Calculated properties

We ran TASK on r2SCAN geometries on rutile GeO2 (P42/mnm) with Cl on 3.12% of the O sites (2.2×10²¹ cm⁻³) (periodic array of neutral dopants, at the undoped r2SCAN lattice, no spin-orbit coupling) (remark: not checked against measurements) and found that its free-electron count per dopant is 1.
We ran HISS on the Ge-Sn pair (Ge_Si–Sn_Si) in alpha-quartz silica (spin-polarized, total moment 0 μB at charge state 0 and 1 μB at charge state -1) (remark: the same atoms are lower as another defect; such values missed their lab check) and found that its relaxation energy in charge state 0, from the equilibrium geometry of charge state -1 is 2.26 eV and its relaxation energy in charge state -1, from the equilibrium geometry of charge state 0 is 1.73 eV.
When the reaction HCOOH* → COOH* + H* on Ru(0001) precovered with 1.3 cod per nm² (1.59 nm² cell, cod: 1,5-cyclooctadiene) is calculated with optB88-vdW//rev-vdW-DF2 (remark: the same calculation in rev-vdW-DF2 missed its lab check on clean surfaces' barriers), the Ea from the adsorbed reactant is 0.41 eV and the activation barrier for the back reaction starting from separately adsorbed products is 1.29 eV.
When Cr on Mo's site in free-standing monolayer MoSSe (Janus 2H) is calculated with HSE06 (remark: such sites, shapes and spins missed their lab check), the minimum Cr–S distance for defect charge +1 is 2.33 Å, the net atomic charge of Cr from Bader analysis, charge state +1 is 1.16 e, the minimum Cr–S distance for defect charge 0 is 2.34 Å, the net atomic charge of Cr from Bader analysis, charge state 0 is 1.15 e, the minimum Cr–S distance for defect charge -1 is 2.31 Å and the net atomic charge of Cr from Bader analysis, charge state -1 is 1.18 e.
When the reaction Hf* + F* + SiH4(g) → HfH* + SiH3F(g) at a top Hf atom (originally bonded to 6 F) on a-HfOF2 (in-plane supercell area: 1.39 nm2) is calculated with ωB97M-V//r2SCAN+rVV10 (remark: not checked against measurements; one site of one small amorphous model), the reaction energy for uptake of the ligand is 1.06 eV.
When a recoiling As atom in AlAs [F-43m] (bonded to 4 Al, 144-atom cell at 0 K, kicked along [-0.2 -1 -0.57], 29° from pointing at a bonded neighbour, on a line that passes 1.2 Å from the Al atom 2.1 Å ahead, one trajectory after a recoil of 29.7 eV) is calculated with r²SCAN (remark: not checked against measurements), the stored energy E_stored of the displacement damage after structural relaxation is 11.26 eV.
We ran r2SCAN on r2SCAN+rVV10 geometries on an O atom (bonded to N of the surface; accepting an H bond from O) of reacted O3 (split into O2 (on Si) and H2NO (with NH2 from the slab, with no bond to the surface)) on amorphous Si2N2O with 1.7 NH2, 3.4 OH and 3.4 NH per nm² (coverage 0.85 per nm²) (remark: one small patch, and a learned potential made the glass; the surface is metastable, as it has a lower form; other products may be lower; less sure, as electrons probably drifted into a level that the hole pulls down) and found that its Bader atomic charge q(O) in the core-hole final state, hole charge counted is -0.29 e and its Bader electrons gained by the adsorbate upon core-hole creation (overestimates the charge transfer) is 0.56.
We ran PBEsol on NbAl3 (niobium trialuminide) [I4/mmm] (D0₂₂ type, tensile loading along [100] superimposed on 8 GPa hydrostatic pressure held fixed, remaining stresses relaxed, stress and strain referred to the pressurized reference state) and found that its true tensile stress σ at ε = 1% is 2.41 GPa, its true tensile stress σ at ε = 2.5% is 5.96 GPa, its true tensile stress σ at ε = 5% is 11.6 GPa, its true tensile stress σ at ε = 7.5% is 16.8 GPa, its true tensile stress σ at ε = 10% is 21.3 GPa and its true tensile stress σ at ε = 12.5% is 24.6 GPa.